Computed values

[r2SCAN+rVV10 with HSE06 band edges] P63/mmc GaSe(0001)/P63/mmc InGaO3(0001) interface: valence offset (film less substrate) = 2.23 eV, conduction offset (film less substrate) = 0.726 eV
[r2SCAN+rVV10 with HSE06 band edges] F-43m CdS(110) on Fm-3m Cs2TeCl6(110): valence offset (film less substrate) = 0.858 eV, conduction offset (film less substrate) = -0.221 eV
[r2SCAN+rVV10 with HSE06 band edges] I4/mmm Ba2ZnN2(001)/R-3m RbLaSe2(10-14) interface: valence offset (film less substrate) = 0.860 eV, conduction offset (film less substrate) = -0.826 eV
[r2SCAN+rVV10 with HSE06 band edges] R3m BaTiO3(11-20) on P31c Si3N4(10-10): valence offset (film less substrate) = -2.00 eV, conduction offset (film less substrate) = -4.48 eV
[r2SCAN+rVV10 with HSE06 band edges] Fm-3m CaSe(100)/I-42d AgInSe2(101) interface: valence offset (film less substrate) = -0.0924 eV, conduction offset (film less substrate) = 1.87 eV
[r2SCAN+rVV10 with HSE06 band edges] I-42d CdSiAs2(110)/F-43m InSb(110) interface: valence offset (film less substrate) = -0.341 eV, conduction offset (film less substrate) = 1.02 eV
[r2SCAN+rVV10 with HSE06 band edges] R-3m Bi2Te3(0001) on I4/mmm Bi2O2Te(103): valence offset (film less substrate) = -0.677 eV, conduction offset (film less substrate) = -0.617 eV
[r2SCAN+rVV10 with HSE06 band edges] Pnma LaFeO3(100) on F-43m ZnS(110): valence offset (film less substrate) = -1.10 eV, conduction offset (film less substrate) = -0.842 eV
[r2SCAN+rVV10 with HSE06 band edges] Pnma CaTiO3(001)/Pnma GdScO3(100) interface (remark: 4f levels left out): valence offset (film less substrate) = -0.226 eV, conduction offset (film less substrate) = -2.58 eV
[r2SCAN+rVV10 with HSE06 band edges] P63/mmc BN(0001)/P63/mmc SrAgP(0001) interface: valence offset (film less substrate) = -5.37 eV, conduction offset (film less substrate) = -0.799 eV
[r2SCAN+rVV10 with HSE06 band edges] Fm-3m Ar(111)/Fd-3m Si(111) interface, fit 4: valence offset (film less substrate) = -5.79 eV, conduction offset (film less substrate) = 3.51 eV
[r2SCAN+rVV10 with HSE06 band edges] P21/m V2O5(001)/P-3m1 Ge2Sb2Te5(0001) interface: valence offset (film less substrate) = -2.55 eV, conduction offset (film less substrate) = -0.0498 eV
[r2SCAN+rVV10 with HSE06 band edges] Fm-3m K2PtCl6(111)/P-3m1 ZrSe2(0001) interface: valence offset (film less substrate) = -1.59 eV, conduction offset (film less substrate) = 0.484 eV
[r2SCAN+rVV10 with HSE06 band edges] I-42d AgGaSe2(110)/Fm-3m CaF2(111) interface: valence offset (film less substrate) = 4.78 eV, conduction offset (film less substrate) = -3.32 eV
[r2SCAN+rVV10 with HSE06 band edges] P3121 Te(10-10) on I4/mcm CsN3(112): valence offset (film less substrate) = 1.34 eV, conduction offset (film less substrate) = -3.65 eV
[r2SCAN+rVV10 with HSE06 band edges] I4mm Pb2ZrTiO6(110) [perovskite (100)]/Pm-3m BaZrO3(100) interface: valence offset (film less substrate) = 0.704 eV
[r2SCAN+rVV10 with HSE06 band edges] Fm-3m K2Se(110) on Pnnm FeP2(001), fit 2: valence offset (film less substrate) = -1.12 eV, conduction offset (film less substrate) = 0.226 eV
[r2SCAN+rVV10 with HSE06 band edges] P42/nmc ZrO2(101)/P63/mmc WS2(0001) interface: valence offset (film less substrate) = -2.73 eV, conduction offset (film less substrate) = 1.45 eV
[r2SCAN+rVV10 with HSE06 band edges] P-3m1 Ag2BaS2(0001)/P63/mmc Na3P(0001) interface: valence offset (film less substrate) = -0.449 eV, conduction offset (film less substrate) = 0.380 eV
[r2SCAN+rVV10 with HSE06 band edges] Pnnm InS(100)/Pnma CaZrO3(100) interface, fit 2: valence offset (film less substrate) = 1.53 eV, conduction offset (film less substrate) = -2.22 eV
[r2SCAN+rVV10 with HSE06 band edges] F-43m BP(100) on Ia-3 Sc2O3(100): valence offset (film less substrate) = 3.30 eV, conduction offset (film less substrate) = -0.430 eV
[r2SCAN+rVV10 with HSE06 band edges] I41/amd TiO2(101)/Fdd2 Ag2O3(010) interface: valence offset (film less substrate) = -0.210 eV, conduction offset (film less substrate) = 1.68 eV
[r2SCAN+rVV10 with HSE06 band edges] Cc Cu2SiS3(010) on I-42d CuGaS2(110): valence offset (film less substrate) = 0.403 eV, conduction offset (film less substrate) = 0.725 eV
[r2SCAN+rVV10 with HSE06 band edges] P63/mmc MoS2(0001)/I-42d CdSnP2(110) interface: valence offset (film less substrate) = -0.0787 eV, conduction offset (film less substrate) = 0.169 eV
[r2SCAN+rVV10 with HSE06 band edges] P4/nmm PbClF(001)/I-42d CdSnP2(100) interface: valence offset (film less substrate) = -2.48 eV, conduction offset (film less substrate) = 0.605 eV
[r2SCAN+rVV10 with HSE06 band edges] Pnma BaCu2Se2(101) on P63/mmc CaIn2P2(0001), fit 2: valence offset (film less substrate) = -0.722 eV, conduction offset (film less substrate) = -0.174 eV
[r2SCAN+rVV10 with HSE06 band edges] P-3m1 BaMg2Bi2(0001) on Immm CsO(010), fit 2: valence offset (film less substrate) = 1.73 eV, conduction offset (film less substrate) = -0.931 eV
[r2SCAN+rVV10 with HSE06 band edges] P4/nmm NaMgAs(001)/P-3m1 MgI2(0001) interface: valence offset (film less substrate) = 3.66 eV, conduction offset (film less substrate) = 1.28 eV
[r2SCAN+rVV10 with HSE06 band edges] I-42m Cu2CdSiTe4(001) on P42/mnm GeO2(100): valence offset (film less substrate) = 3.77 eV, conduction offset (film less substrate) = 1.16 eV
[r2SCAN+rVV10 with HSE06 band edges] Fd-3m ZnGa2O4(111)/Pmc21 ScAlN2(100) [wurtzite (11-20)] interface, fit 2: valence offset (film less substrate) = -3.23 eV, conduction offset (film less substrate) = -3.02 eV
[r2SCAN+rVV10 with HSE06 band edges] F-43m ZnS(110) on Pm-3m Rb3AuO(110), fit 4: valence offset (film less substrate) = -2.98 eV, conduction offset (film less substrate) = -0.546 eV
[r2SCAN+rVV10 with HSE06 band edges] P63mc PbI2(0001) [4H polytype]/I-42d CuPN2(100) interface: valence offset (film less substrate) = -0.819 eV, conduction offset (film less substrate) = -1.91 eV